## 4H-SiC (P63mc), C on Si's site next to Si on C's site, 4H polytype, charge 0, Cs symmetry
HSE06 at r2SCAN's lattice results
mean distance from C to 3 C neighbours (for the defect's C): 1.648 Å
bond length Si-C (at the defect): 1.846 Å

## diamond (C), C–C defect pair (C_i–C_i), charge +1, C2h symmetry
r2SCAN results
remark: the defect has a further local mode, which wasn't calculated
mean distance from C to 3 C neighbours (for the other of the defect's two C): 1.334 Å
mean distance from C to 3 C neighbours (for one of the defect's two C): 1.334 Å
net spin moment: 1 μB